First-principles data

Crystal	System	Method	Result
third transition state in the aqueous cleavage of the Ge-H bond of GeH2(GeH3)-H (a cluster model of germanium) by NH2O⁻	3 further explicit waters, etchant at 1 mol/L, associative path; at this point: H transfer	B3LYP-D4/C-PCM	Ge(central)–H(leaving) bond length 5.237 angstrom; magnitude of the imaginary wavenumber 1299 1/cm
the intermediate in the aqueous oxidation of the Ge-H bond of Ge(SiH3)(OH)2-H (a cluster model of SiGe) by H2O2	3 further explicit waters, etchant at 1 mol/L, multistep oxidation; at this point: adduct	B3LYP-D4/C-PCM	Ge(central)–H(leaving) bond length 1.542 angstrom
transition state for the gas-phase protolysis reaction GeH(OH)3 + H2O → Ge(OH)4 + H2	on the singlet surface	ωB97X-D3(BJ)	breaking Ge–H bond length 1.86 angstrom; MBO of the breaking Ge–H bond 0.43; breaking H–O bond length 1.29 angstrom; MBO of the breaking H–O bond 0.34; bond-forming Ge···O distance 1.97 angstrom; Mayer bond order of the developing germanium–oxygen bond 0.67
reactant complex of the gas-phase oxidative addition Ir(acac)(CO) + GeH4 → IrH(GeH3)(acac)(CO)	singlet; acac: acetylacetonate	ωB97X-D3(BJ)	Ge–H distance (bond broken in the reaction) 1.53 angstrom; Mayer bond order for the germanium–hydrogen bond that undergoes cleavage in the reaction 0.94; Ir-Ge bond distance (bond that forms during the reaction) 3.54 angstrom; bond order (Mayer) of the Ir–Ge bond formed on going from reactants to products 0.09; Ir-H bond distance (bond that forms during the reaction) 3.32 angstrom; bond order (Mayer) of the Ir–H bond formed on going from reactants to products 0.00